Calculated properties

Crystal & Space group & System & Theory & Density of states within about 0.4 eV of the Fermi level [states/eV per atom] \\
\hline
Mo2CrRuN4 & P-3m1 & - & DFT (PBEsol) & 0.656 \\
tetragonal Sc2CoNiGa10 & P4/mmm, tetragonal & neutral vacancy on the gallium sublattice (V_Ga) (next to 8 Ga and 4 Sc), simulation box of 28 atoms & TM & 0.353 \\
tetragonal Ba2Cu4SnSb3 & P-4m2, tetragonal & - & SCAN+rVV10 & 0.331 \\
PtCuAl2 & Fm-3m & neutral Pt-on-Al antisite, 32-atom cell & DFT (PBEsol) & 0.265 \\
orthorhombic ruthenium diboride (RuB2) & Pmmn, orthorhombic & - & r2SCAN meta-GGA & 0.229 \\
LaAuZn2In & I-4m2 & - & r2SCAN+rVV10+SOC & 0.578 \\
tetragonal IrAu8 & I4/mmm, tetragonal & copper incorporated on the gold sublattice (Cu_Au) (next to 11 Au and 1 Ir), 12.5% Cu-doped & DFT (PBEsol) & 0.536 \\
monoclinic Ta3NbV2C3 & Cm, monoclinic & neutral vacancy on the tantalum sublattice (v_Ta) (site 3 of 3), simulation box of 27 atoms & r2SCAN meta-GGA & 0.490 \\
In5AlAs6 & P-1 & neutral Al interstitial, 36-atom cell & rMS-RPBEl & 0.402 \\
TiRuIrSn & Imm2 & - & SG4 & 0.368 \\
orthorhombic Pt2Cu3Zn3 & Pmmm, orthorhombic & neutral vacancy on the copper sublattice (V_Cu) (next to 2 Cu, 4 Pt and 6 Zn), simulation box of 32 atoms & SOGGA11 & 0.295 \\
tetragonal MoCo3Si5 & I-4m2, tetragonal & nickel incorporated on the cobalt sublattice (Ni_Co) (next to 8 Si), 1/12 substitution & N12 & 0.305 \\